Crystal & Space group & Case & Theory & Remark & Result \\
\hline
junction between In$_x$Al$_{1-x}$N (x = 0.0625) and AlN grown on In$_{0.0625}$Al$_{0.9375}$N(0001) & - & - & HSE06+SOC & - & band offset CBM(second layer) − CBM(first layer) 0.457 eV; theoretical band gap E$_g$ of the first layer 4.95 eV; theoretical band gap E$_g$ of the second layer 5.45 eV \\
CdS(10$\bar{1}$0) (P6$_3$mc)/SnSe(100) (Pnma) heterointerface & - & - & r2SCAN+rVV10 with HSE06 band edges & - & band offset VBM(film) − VBM(substrate) -1.29 eV; band offset CBM(film) − CBM(substrate) -0.0805 eV \\
R-3m RbHoO2(10-14) on Fm-3m CaF2(111) & - & - & r2SCAN+rVV10 & - & interface separation energy 0.563 J/m2; shortest interatomic distance across the interface 2.35 Å; interface dipole potential step ΔV -1.17 eV \\
Sc$_3$Hf electrode on amorphous HfO$_2$ & - & - & r2SCAN with HSE06 band edges & a learned potential made the glass; doubtful & hole barrier height 4.56 eV \\
P4/nmm Bi2OS2(001) on Pm-3m BaSnO3(100) & - & - & r2SCAN+rVV10 with HSE06 band edges & - & band offset VBM(film) − VBM(substrate) 1.65 eV; band offset CBM(film) − CBM(substrate) 0.00743 eV \\
P6/mmm YB2(11-20) on Pbca PdSe2(001) & - & - & r2SCAN+rVV10 & this method failed a lab check: work of separation & interface separation energy 1.79 J/m2 \\
Ti4GeSi7 & I212121 & (211) surface & DFT (r2SCAN) & - & surface energy γ 1.86 J/m2 \\
HfC(100) (Fm$\bar{3}$m)/Bi$_{12}$SiO$_{20}$(100) (I23) interface & - & - & r2SCAN+rVV10 & this method failed a lab check: work of separation & interface separation energy 1.21 J/m2 \\
GeSe(100) (Pnma)/La$_2$Si$_2$O$_7$(001) (P2$_1$/c) heterointerface & - & - & r2SCAN+rVV10 with HSE06 band edges & - & band offset VBM(film) − VBM(substrate) 3.05 eV; band offset CBM(film) − CBM(substrate) -2.56 eV \\
Gd$_3$BiO$_3$(20$\bar{1}$) (C2/m)/CaO(100) (Fm$\bar{3}$m) heterointerface & - & - & r2SCAN+rVV10 with HSE06 band edges & 4f levels left out & band offset VBM(film) − VBM(substrate) 3.25 eV; band offset CBM(film) − CBM(substrate) -1.44 eV \\
Mg(10$\bar{1}$0) (P6$_3$/mmc)/Nd$_2$O$_2$Te(103) (I4/mmm) interface & - & - & r2SCAN+rVV10 with HSE06 band edges & this method failed a lab check: a barrier's change between two metals on one substrate; 4f levels left out & electron barrier height 0.685 eV; hole barrier height 1.49 eV \\
YB$_6$(110) (Pm$\bar{3}$m)/Bi$_4$Si$_3$O$_{12}$(110) (I$\bar{4}$3d) interface & - & - & r2SCAN+rVV10 with HSE06 band edges & this method failed a lab check: a barrier's change between two metals on one substrate & electron barrier height 2.07 eV; hole barrier height 2.76 eV \\
Pnma CaMnO3(010) on I4/mmm Ba4As2O(001) & - & - & r2SCAN+rVV10 with HSE06 band edges & - & band offset VBM(film) − VBM(substrate) -2.35 eV; band offset CBM(film) − CBM(substrate) -1.58 eV \\
YCu$_6$Ge$_2$ & P4/mmm & - & DFT (r2SCAN) & - & incompressibility 123 GPa \\
PdTe$_2$(0001) (P$\bar{3}$m1)/BaZnO$_2$(0001) (P3$_1$21) interface, fit 2 & - & - & r2SCAN+rVV10 & - & shortest interatomic distance across the interface 1.98 Å; interface dipole potential step ΔV 0.728 eV \\
ScAlN$_2$(110) (Pmc2$_1$) [wurtzite (10-10)]/La$_2$SiO$_5$(100) (P2$_1$/c) heterointerface & - & - & r2SCAN+rVV10 with HSE06 band edges & - & band offset VBM(film) − VBM(substrate) 1.56 eV; band offset CBM(film) − CBM(substrate) -0.474 eV \\
Cu host with Rh solute at T = 500 K & - & - & DFT (r2SCAN) & - & grain boundary segregation free energy -0.129 eV; segregation energy at the most favorable site -0.247 eV; solute misfit volume 2.98 Å^3 \\
IrO$_2$(110) (P4$_2$/mnm)/As(0001) (R$\bar{3}$m) interface & - & - & r2SCAN+rVV10 & - & interface separation energy 1.33 J/m2; shortest interatomic distance across the interface 1.78 Å; V$_{CPD}$ 1.72 eV \\
CaZn2P2 & P-3m1 & (10-11) surface & DFT (r2SCAN) & - & surface energy γ 0.55 J/m2 \\
PrNbO$_4$(110) (C2/c)/CaF$_2$(111) (Fm$\bar{3}$m) interface, fit 2 & - & - & r2SCAN+rVV10 & - & interface separation energy 0.721 J/m2; shortest interatomic distance across the interface 2.41 Å; interface dipole potential step ΔV -0.734 eV \\
LaTe(100) (Fm$\bar{3}$m)/La$_4$O$_4$Se$_3$(110) (Amm2) interface & - & - & r2SCAN+rVV10 with HSE06 band edges & this method failed a lab check: a barrier's change between two metals on one substrate & electron barrier height 0.238 eV; hole barrier height 1.99 eV \\
Pnma Ir2Si(010) on Im-3m W(110) & - & - & r2SCAN+rVV10 & - & interface separation energy 6.20 J/m2; shortest interatomic distance across the interface 2.54 Å; V$_{CPD}$ 0.225 eV \\
Pm-3m LaAlO3(110) on P-4m2 InGaSb2(100) [zincblende (110)] & - & - & r2SCAN+rVV10 with HSE06 band edges & - & band offset VBM(film) − VBM(substrate) -3.33 eV; band offset CBM(film) − CBM(substrate) 1.43 eV \\
Fm-3m Pt(100) on P-43m Cu3NbSe4(110), fit 4 & - & - & r2SCAN+rVV10 & - & shortest interatomic distance across the interface 2.35 Å; interface dipole potential step ΔV 0.572 eV \\
RbLaS2 & R-3m & gap: G0W0 & G0W0@r2SCAN & - & theoretical smallest direct gap from G₀W₀, neglecting the electron–hole interaction 4.36 eV \\
Nb$_2$Se$_9$(001) (P$\bar{1}$)/K$_2$PtS$_2$(001) (Immm) interface & - & - & r2SCAN+rVV10 & - & interface separation energy 0.534 J/m2; shortest interatomic distance across the interface 3.23 Å; interface dipole potential step ΔV 3.25 eV \\
Rh(111) (Fm$\bar{3}$m)/InSe(0001) (R3m) interface & - & - & r2SCAN+rVV10 & this method failed a lab check: work of separation & interface separation energy 1.15 J/m2 \\
HfGeO$_4$(001) (I4$_1$/a)/Ge(111) (Fd$\bar{3}$m) heterointerface & - & - & r2SCAN+rVV10 with HSE06 band edges & - & band offset VBM(film) − VBM(substrate) -4.15 eV; band offset CBM(film) − CBM(substrate) 1.42 eV \\
GaSb(111)B (F$\bar{4}$3m)/BiI$_3$(01$\bar{1}$2) (R$\bar{3}$) heterointerface, fit 2 & - & - & r2SCAN+rVV10 with HSE06 band edges & - & band offset VBM(film) − VBM(substrate) 1.73 eV; band offset CBM(film) − CBM(substrate) 0.346 eV \\
Ag$_2$SO$_4$(011) (Fddd)/SnO$_2$(100) (P4$_2$/mnm) heterointerface & - & - & r2SCAN+rVV10 with HSE06 band edges & - & band offset VBM(film) − VBM(substrate) 1.25 eV; band offset CBM(film) − CBM(substrate) 1.56 eV \\
junction between LaScO$_3$ and La$_x$Bi$_{1-x}$ScO$_3$ (x = 0.5) grown on LaScO$_3$(001) & - & - & a dielectric-dependent hybrid+SOC & this method failed a lab check: barrier for electrons & band offset CBM(second layer) − CBM(first layer) -1.57 eV \\
BaSrTi$_2$O$_6$(100) (I4mm) [perovskite (110)]/CuGaSe$_2$(110) (I$\bar{4}$2d) interface & - & - & r2SCAN+rVV10 & - & interface separation energy 0.571 J/m2; shortest interatomic distance across the interface 1.88 Å; interface dipole potential step ΔV -1.33 eV \\